Computed values

Compound & Symmetry & Case & Functional & Remark & Work function [eV] \\
\hline
Hf2Pd & I4/mmm & (100) surface, 6.5 Å film & r2SCAN+D3(BJ) & - & 3.44 \\
ordered FeSe$_{0.25}$S$_{0.75}$ & - & 2D sheet & PBE & doubtful & 4.51 \\
Ta$_3$Ti(010) slab & Cmmm, no. 65 & 9.3 Å slab & revPBE & - & 4.56 \\
Co2ZrSi2 & I4/mmm & (100) surface, 7.4 Å film & r2SCAN & - & 4.55 \\